formula, space group, case, functional, remark, ΔE_sub [eV]
AlCoRuTa, P4mm, "Au_{Ru} defect, 1 in 8", PBE, doubtful: it includes the strain energy of another functional's geometry, 1.48